{"formula": "amorphous HfO2 bearing 6.7 fluorine atoms per square nanometer", "case": "reaction Ru(tmm)(CO)3 → Ru(tmm)(CO)2* + CO (Ru(tmm)(CO)3 = tricarbonyl(trimethylenemethane)ruthenium) at a full inhibitor layer of butanethiol (bound by BuSH + F* → C4H9S* + HF; 4.2 per nm²), simulation cell cross-section 1.19 nm²", "xc": "r²SCAN+rVV10", "remark": "not checked against measurements; a higher saddle may lie on the way; a surface atom is drawn up, over an unknown barrier; an unconfirmed saddle; one patch of a glass that a learned potential made; the slab has a lower form", "ETS relative to the separated reactants [eV]": 2.48, "activation barrier relative to the adsorbed state [eV]": 3.17, "ETS(inhibited) − ETS(uninhibited), each at its best site [eV]": 1.85}